With PBEsol, we obtain for V2GaC (space group P63/mmc) a volume per atom of 11.6 Å^3/atom.
Calculations on the Co-Pd compound CoPd3 (space group I4/mmm) with PBEsol yield a formation energy per atom of 0.05 eV per atom.
Calculations on the Sc-Pt compound Sc3Pt2 (space group P-3m1) with r2SCAN+SOC yield a mean density of states in a window of roughly ±0.4 eV centred on E_F of 0.508 states/eV per atom.
Calculations on Mo3W3Ge2 (space group R32) (1 + 1 superlattice) with PET-MAD-S 1.6 (machine-learned potential) yield a formation energy per atom of 0.01 eV per atom.
Calculations on InSnCu2 (space group P-6m2) (3 + 3 superlattice) with HSE06 yield a mean density of states in a window of roughly ±0.4 eV centred on E_F of 0.315 states/eV per atom.
Calculations on PdCuTe2Se2 (space group P2) (superlattice, 2/2 stacking) with TASK yield a mean density of states in a window of roughly ±0.4 eV centred on E_F of 0.469 states/eV per atom.
With mBJ, we obtain for delafossite AgAlO2 (space group R-3m) (remark: doubtful) a reciprocal of the direction-averaged inverse hole effective mass of 1.211 m_e.
Calculations on the Sc-Cu compound ScCu2 (space group Imma) with r2SCAN yield a theoretical energy band gap of 0.00 eV.
Calculations on the Nb-Cd-Ir compound Nb2Cd3Ir3 (space group R-3m) (superlattice, 2/2 stacking) with PBEsol yield a mean density of states in a window of roughly ±0.4 eV centred on E_F of 0.512 states/eV per atom.
Calculations on Mg2SiGeO6 (space group C2/m) (superlattice, 1/1 stacking) with MACE-MPA-0 (machine-learned potential) yield a bulk modulus B of 183 GPa.
With SevenNet-0+D3(BJ) (machine-learned potential), we obtain for the strontium silver bismuth sulfide SrAgBiS3 (space group P2_1/m) a formation energy per atom of -0.98 eV per atom.
Calculations on the Ta-Au-Ga compound Ta4AuGa (space group I422) with MACE-MPA-0 (machine-learned potential) yield a bulk modulus B of 229 GPa.
Calculations on damiaoite (PtIn2) with SevenNet-l3i5 (machine-learned potential) yield a bulk modulus B of 90 GPa.
With HSE06, we obtain for SrCaAgMg (space group P-1) (2 + 2 superlattice) a mean density of states in a window of roughly ±0.4 eV centred on E_F of 0.635 states/eV per atom.
Calculations on the Mn-Ir-Rh compound Mn2Ir5Rh5 (space group Pmmm) (superlattice, 1/1 stacking) with WC yield a theoretical energy band gap of 0.00 eV.
Calculations on the scandium rhodium nickel boride ScRh2NiB (space group P4/mmm) with MS2 (remark: doubtful: it includes the strain energy of another functional's geometry) yield a formation energy per atom of -0.65 eV per atom.